Q: What does r²SCAN give for Ba3Zn11 [Immm]?
A: The ⟨q_Bader⟩(Ba) is 1.17 e and the ⟨q_Bader⟩(Zn) is -0.32 e.

Q: What does r²SCAN+rVV10 give for C11H14BrKN4O2Pt [C2/m]?
A: The ⟨q_Bader⟩(K) is 0.85 e, the ⟨q_Bader⟩(Pt) is 0.65 e, the ⟨q_Bader⟩(C) is 0.54 e, the ⟨q_Bader⟩(O) is -1.16 e, the ⟨q_Bader⟩(N) is -1.33 e and the ⟨q_Bader⟩(H) is 0.07 e.

Q: What does r²SCAN give for TaRuRhIn [F-43m]?
A: The ⟨q_Bader⟩(Ta) is 1.38 e, the ⟨q_Bader⟩(Ru) is -0.93 e, the ⟨q_Bader⟩(Rh) is -0.94 e and the ⟨q_Bader⟩(In) is 0.49 e.

Q: What does r²SCAN give for TcPaPO [P4/nmm]?
A: The ⟨q_Bader⟩(Pa) is 2.27 e, the ⟨q_Bader⟩(Tc) is -0.04 e, the ⟨q_Bader⟩(P) is -0.91 e and the ⟨q_Bader⟩(O) is -1.33 e.

Q: What does r²SCAN give for Ba8RhAgAu2 [P2/m]?
A: The ⟨q_Bader⟩(Ba) is 0.90 e, the ⟨q_Bader⟩(Rh) is -2.07 e, the ⟨q_Bader⟩(Ag) is -1.59 e and the ⟨q_Bader⟩(Au) is -1.76 e.

Task: estimate the r²SCAN result for In4Ir2Hf5 [Pbam].
Answer: ⟨q_Bader⟩(Hf) 1.32 e, ⟨q_Bader⟩(Ir) -2.15 e and ⟨q_Bader⟩(In) -0.58 e

Task: estimate the r²SCAN result for NiSbP [P2_1/c].
Answer: ⟨q_Bader⟩(Ni) -0.04 e, ⟨q_Bader⟩(Sb) 0.40 e and ⟨q_Bader⟩(P) -0.36 e

Q: What does r²SCAN give for Mn2FeSi [I4/mmm]?
A: The ⟨q_Bader⟩(Mn) is 0.30 e, the ⟨q_Bader⟩(Fe) is -0.24 e and the ⟨q_Bader⟩(Si) is -0.36 e.

Q: What does r²SCAN give for CrInSe2 [R3m]?
A: The ⟨q_Bader⟩(In) is 0.62 e, the ⟨q_Bader⟩(Cr) is 1.25 e and the ⟨q_Bader⟩(Se) is -0.94 e.

Task: estimate the r²SCAN result for SnPd2BaSb [P4/nmm].
Answer: ⟨q_Bader⟩(Ba) 1.28 e, ⟨q_Bader⟩(Pd) -0.68 e, ⟨q_Bader⟩(Sn) 0.19 e and ⟨q_Bader⟩(Sb) -0.11 e

Q: What does r²SCAN+rVV10 give for Ac3CeNa4S8 [R-3m]?
A: The ⟨q_Bader⟩(Na) is 0.87 e, the ⟨q_Bader⟩(Ce) is 1.89 e, the ⟨q_Bader⟩(Ac) is 2.04 e and the ⟨q_Bader⟩(S) is -1.44 e.

Q: What does r²SCAN+rVV10 give for K6IBr3Cl2 [C2/m]?
A: The ⟨q_Bader⟩(K) is 0.84 e, the ⟨q_Bader⟩(I) is -0.80 e, the ⟨q_Bader⟩(Br) is -0.84 e and the ⟨q_Bader⟩(Cl) is -0.86 e.

Task: estimate the r²SCAN+U result for MnZnAs2O7 [P2_1/c].
Answer: ⟨q_Bader⟩(Zn) 1.46 e, ⟨q_Bader⟩(Mn) 1.61 e, ⟨q_Bader⟩(As) 2.87 e and ⟨q_Bader⟩(O) -1.26 e

Task: estimate the r²SCAN result for Al5Fe2La [Immm].
Answer: ⟨q_Bader⟩(La) 1.39 e, ⟨q_Bader⟩(Fe) -3.07 e and ⟨q_Bader⟩(Al) 0.95 e

Q: What does r²SCAN+rVV10 give for SnNa2Cl6 [P2_1/c]?
A: The ⟨q_Bader⟩(Na) is 0.90 e, the ⟨q_Bader⟩(Sn) is 2.14 e and the ⟨q_Bader⟩(Cl) is -0.65 e.

Task: estimate the r²SCAN result for Ni9Hf2Sc [P4/mmm].
Answer: ⟨q_Bader⟩(Sc) 1.51 e, ⟨q_Bader⟩(Hf) 1.59 e and ⟨q_Bader⟩(Ni) -0.52 e

Q: What does r²SCAN give for La3RhGa3Si2 [P-62m]?
A: The ⟨q_Bader⟩(La) is 1.38 e, the ⟨q_Bader⟩(Rh) is -1.11 e, the ⟨q_Bader⟩(Ga) is -0.12 e and the ⟨q_Bader⟩(Si) is -1.32 e.

Task: estimate the r²SCAN result for Y2MgZn [P4/mmm].
Answer: ⟨q_Bader⟩(Y) 1.25 e, ⟨q_Bader⟩(Mg) -0.74 e and ⟨q_Bader⟩(Zn) -1.76 e

Task: estimate the r²SCAN result for Ba2NiH4 [C2/c].
Answer: ⟨q_Bader⟩(Ba) 1.33 e, ⟨q_Bader⟩(Ni) -0.26 e and ⟨q_Bader⟩(H) -0.60 e

Task: estimate the r²SCAN result for SnRh6Ti5 [Immm].
Answer: ⟨q_Bader⟩(Ti) 1.43 e, ⟨q_Bader⟩(Rh) -1.26 e and ⟨q_Bader⟩(Sn) 0.44 e

Q: What does r²SCAN+U give for CoZnF5 [C2/c]?
A: The ⟨q_Bader⟩(Zn) is 1.57 e, the ⟨q_Bader⟩(Co) is 2.01 e and the ⟨q_Bader⟩(F) is -0.72 e.

Q: What does r²SCAN give for InHg2Li2 [P4/mbm]?
A: The ⟨q_Bader⟩(Li) is 0.87 e, the ⟨q_Bader⟩(Hg) is -0.86 e and the ⟨q_Bader⟩(In) is -0.02 e.

Q: What does r²SCAN+U give for CuAm2S2O14Te2 [P-1]?
A: The ⟨q_Bader⟩(Cu) is 1.27 e, the ⟨q_Bader⟩(Am) is 2.25 e, the ⟨q_Bader⟩(Te) is 2.42 e, the ⟨q_Bader⟩(S) is 4.07 e and the ⟨q_Bader⟩(O) is -1.34 e.

Task: estimate the r²SCAN result for Ga4Ti3Hf2 [P2_1/c].
Answer: ⟨q_Bader⟩(Hf) 1.35 e, ⟨q_Bader⟩(Ti) 1.17 e and ⟨q_Bader⟩(Ga) -1.56 e

Task: estimate the r²SCAN+rVV10 result for Ca6NiSb2 [P-62m].
Answer: ⟨q_Bader⟩(Ca) 1.26 e, ⟨q_Bader⟩(Ni) -3.10 e and ⟨q_Bader⟩(Sb) -2.24 e

Q: What does r²SCAN give for Sc4Ge2N [I4/mmm]?
A: The ⟨q_Bader⟩(Sc) is 1.57 e, the ⟨q_Bader⟩(Ge) is -2.16 e and the ⟨q_Bader⟩(N) is -1.97 e.

Task: estimate the r²SCAN result for LiMgPaS4 [Imma].
Answer: ⟨q_Bader⟩(Li) 0.90 e, ⟨q_Bader⟩(Mg) 1.71 e, ⟨q_Bader⟩(Pa) 2.38 e and ⟨q_Bader⟩(S) -1.25 e

Task: estimate the r²SCAN result for Hf4AuPN2 [P-6m2].
Answer: ⟨q_Bader⟩(Hf) 1.81 e, ⟨q_Bader⟩(Au) -1.56 e, ⟨q_Bader⟩(P) -1.65 e and ⟨q_Bader⟩(N) -2.01 e

Q: What does r²SCAN+U give for PuIn2TlI6 [R3]?
A: The ⟨q_Bader⟩(Tl) is 0.64 e, the ⟨q_Bader⟩(In) is 0.67 e, the ⟨q_Bader⟩(Pu) is 1.79 e and the ⟨q_Bader⟩(I) is -0.63 e.

Task: estimate the r²SCAN result for Al6PdLa2Si4 [R-3m].
Answer: ⟨q_Bader⟩(La) 1.45 e, ⟨q_Bader⟩(Pd) -3.72 e, ⟨q_Bader⟩(Al) 1.75 e and ⟨q_Bader⟩(Si) -2.42 e

Task: estimate the r²SCAN result for Ta3H2 [C2/m].
Answer: ⟨q_Bader⟩(Ta) 0.49 e and ⟨q_Bader⟩(H) -0.74 e

Q: What does r²SCAN+U give for Cr3MnO8 [Cmc2_1]?
A: The ⟨q_Bader⟩(Mn) is 2.02 e, the ⟨q_Bader⟩(Cr) is 2.05 e and the ⟨q_Bader⟩(O) is -1.02 e.